MgZnSeS in P1, triclinic, +1.2% isotropic strain within the (001) plane; r²SCAN; lowest optical phonon frequency at Γ (imaginary shown as negative) 63.15 1/cm; average ε∞ 5.169; directionally averaged long-wavelength refractive index 2.273
KAgBr2 in P4/nmm; r²SCAN; computed energy band gap 2.2 eV
KSrTi2O6 in P4/mmm; OFR2; density of electronic states g(E) within roughly 0.2 eV on either side of the Fermi level 0.450 states/eV per atom
Zr5Zn in P4/mmm, tetragonal; PET-MAD-S 1.6 (machine-learned potential); elastic stiffness constant C44 54.13 GPa; νH 0.362; polycrystalline P-wave velocity 4.137 km/s; vt (polycrystal) 1.924 km/s; θD from the mean sound velocity 230.6 K
Nb3V2 in Fmmm, orthorhombic; HSE12 (remark: doubtful: it relaxed to a cell whose proportions differ from the given one's by over 8%); computed energy band gap 0.0 eV
Hf2Se3Te in Cm, monoclinic, external pressure of 2 GPa; rVV10 (remark: without LO-TO splitting); ω_max(Γ) 206 1/cm
KBaRu2O6 in Pmmm, orthorhombic; r²SCAN; magnetization M 0.5 μB per atom
InAl2Sb3 in Pmn21, orthorhombic; r²SCAN; computed direct band gap 1.121 eV
Co2PtNiAlSi in I212121, orthorhombic; PET-OMAD-S (machine-learned potential) (remark: without LO-TO splitting); ω_max(Γ) 437 1/cm
Na2In2TeSe3 in C2, on the lattice of Ag2In2TeSe3; r²SCAN (remark: without LO-TO splitting); ω_max(Γ) 245 1/cm
1T-VS2 in P-3m1, trigonal, uniaxially strained by +2.4% along [11-20], zero transverse strain; rVV10; magnetization M 0.2 μB per atom
MgHg3SeTe3 in R3m, rhombohedral; r²SCAN (remark: without LO-TO splitting); ω_max(Γ) 256 1/cm